Fm-3m Ac(100) on F-43m AlSb(100) by r²SCAN+rVV10 with HSE06 band edges (remark: this method failed a lab check: a barrier's change between two metals on one substrate) => Schottky barrier Φ_n 0.496 eV, Schottky barrier Φ_p 1.06 eV
Mo(110)/Hf-terminated SrHfO3(101) stack by r²SCAN+rVV10 with HSE06 band edges => Schottky barrier Φ_n 1.99 eV
R-3c NdAlO3(01-12) on 4H SiC(11-20) by r²SCAN+rVV10 => minimum atom–atom distance between film and substrate 1.68 Å
calcium palladium oxide (CaPdO3) [Pnma, no. 62], partner: Pt(111) by a learned potential, on a structure that it relaxed and DFT didn't => W_ad on Pt(111) (MLIP energies and geometry, not DFT-relaxed) 2.24 J m⁻², wetting ratio W_ad/2γ with Pt(111) (ML potential at its own optimized geometry, not DFT-optimized) 0.51, MLIP interfacial energy with Pt(111) (MLIP-relaxed geometry, no DFT relaxation) 1.73 J m⁻²